DFT results

When Pd2Co3Ge3 in P3m1, No. 156 is calculated with DFT-r2SCAN, the calculated bandgap energy is 0.00 eV. We ran r2SCAN+SOC on Ta6V2Au in Immm and found that its calculated bandgap energy is 0.00 eV. When Ti2Sr2Sb2OF2 in I4/mmm, No. 139 ((001) plane strained biaxially by +0.75%) is calculated with DFT-r2SCAN, the calculated bandgap energy is 0.00 eV. We ran DFT-HSE06 on Al4B3P3As4 in R3m, No. 160 (uniaxial [0001] strain of +1.5%, laterally clamped) and found that its calculated bandgap energy is 1.15 eV. When H8TiN2F6 in P-3m1, No. 164 (at p = 1 GPa) is calculated with DD-r2SCANH, the calculated bandgap energy is 10.28 eV. When Ni2IrWGe2 in P4mm, No. 99 is calculated with optPBE-vdW, the calculated bandgap energy is 0.00 eV. When Al2AuPd in P-3m1, No. 164 (keeping the PdAuIn2 lattice) is calculated with HSE12s, the calculated bandgap energy is 0.00 eV. When Al5CoRu5Ta in I-4m2, No. 119 is calculated with DFT-HSE06, the calculated bandgap energy is 0.00 eV. When VHf2Pt2S10 in P-3m1 is calculated with HSE06+D3(BJ), the calculated bandgap energy is 0.00 eV. When NbSnS2Se2 in P-3m1 (+1% biaxial strain in the (0001) plane) is calculated with HSE06+D3(BJ), the calculated bandgap energy is 0.00 eV. We ran WC on AuK2 in P6/mmm, No. 191 (keeping the K2Cu lattice) and found that its calculated bandgap energy is 0.00 eV. When AlLaS3 in R-3c, No. 167 (+3% uniaxial strain parallel to [1-100]) is calculated with DFT-HSE06 (remark: doubtful: the cells may differ in a second way, such as a distortion that only some of them made, so their differences needn't come from the stated change), the calculated bandgap energy is 2.21 eV. We ran DFT-HSE06 on Au3In3S3Te2Se in Cm and found that its calculated bandgap energy is 0.00 eV. We ran LDA+U on Cd3Zn3Se5Te in P3m1 and found that its calculated bandgap energy is 0.51 eV. We ran DFT-HSE06 on Ge6S3Se2Te in Cm (-2.4% biaxial strain in the (001) plane) (remark: doubtful: the gap is so narrow that the bands may be crossed or inverted) and found that its calculated bandgap energy is 0.12 eV. We ran DFT (LDA) on ordered In0.75Ga0.25Se in R3m, No. 160 ((0001) plane strained biaxially by +1%) and found that its calculated bandgap energy is 0.16 eV.